Simulation summary

Ba2P (Fd-3m), (001) surface, 6.6 Å film
functional: WC
vacuum work function: 0.61 eV

Cd₅S₂Se₂Te (Cm, no. 8)
functional: PET-OMAD-S (machine-learned potential)
arithmetic mean of the Voigt and Reuss shear moduli: 15.50 GPa
VRH Young's modulus: 42.25 GPa
Poisson's ratio ν_H in the Hill approximation: 0.363
isotropic aggregate V_P: 3.635 km s⁻¹
isotropic aggregate V_S: 1.686 km s⁻¹
θ_D^el: 186.7 K

Cr₄MoSc (F4̄3m, no. 216)
functional: DFT-PBEsol
enthalpy of formation: 0.04 eV atom⁻¹

YRhSb (F-43m), (110) surface, 6.9 Å film
functional: AM05
remark: doubtful: it includes the strain energy of another functional's geometry
γ_surf: 1.23 J/m^2

Ga7As6Sb (Cm), neutral Sb-on-As antisite (site 5 of 6), 42-atom cell
functional: DFT (r2SCAN)
mean radial displacement of the defect's first coordination shell (positive outward): 0.130 Å
largest displacement magnitude among host-lattice atoms: 0.131 Å

vanadium disilicide (VSi₂) (I4/mmm, no. 139), Ge_{Si}, 1 in 18
functional: DFT (r2SCAN)
density of states N(E) averaged over approximately E_F ± 0.4 eV: 0.403 states/eV per atom

ZrSc₄ (I4/m, no. 87)
functional: DFT (r2SCAN)
length of lattice vector a: 7.296 Å
unit-cell edge length c: 4.584 Å
ρ_calc: 3.689 g/cc
⟨d_NN⟩: 3.207 Å
shortest nearest-neighbor distance: 3.204 Å

BaSrTiSe4 (P21/m), Al substituting for Ti, 1 in 4
functional: DFT (r2SCAN)
remark: doubtful
ΔE_sub: 1.78 eV

wurtzite cadmium selenide, Sb_{Cd}, 1 in 18
functional: PBEsol+D3(BJ)
remark: doubtful: it includes the strain energy of another functional's geometry
ΔE_sub: 2.34 eV

RbCuCl3 (I4/mmm), neutral O interstitial, 30-atom cell
functional: DFT (r2SCAN)
remark: doubtful: the cells may be in different spin or electronic states, so their differences needn't come from the stated change
calculated largest energy gap near the Fermi level: 2.507 eV
calculated highest occupied to lowest unoccupied eigenvalue gap: 0.000 eV

CaInF6 (Fm-3m)
functional: vdW-DF3-opt1
density of states N(E) averaged over approximately E_F ± 0.2 eV: 1.700 states/eV per atom

Al₄Cu₃Ag₂Ti (Cm, no. 8), Li_{Ag} (13-fold site), 1 in 6
functional: TM
remark: doubtful: it includes the strain energy of another functional's geometry
ΔE_sub: -0.24 eV

Al₅Pd₆ (Immm, no. 71), (001) surface plane, 6.4 Å film
functional: v2-sregTM
vacuum work function: 4.79 eV

TiSiNbGe3 (C2), (100) surface, 6.4 Å film
functional: rev-vdW-DF2
calculated bandgap: 0.00 eV

Mg₂Ge₂PAs₃ (C2, no. 5)
functional: DFT-PBEsol
V/N: 23.9 Å3/atom

Cu₈Cr (I4/mmm, no. 139), (100) surface plane, 7.6 Å film
functional: DFT (r2SCAN)
net magnetization: 0.45 Bohr magnetons per atom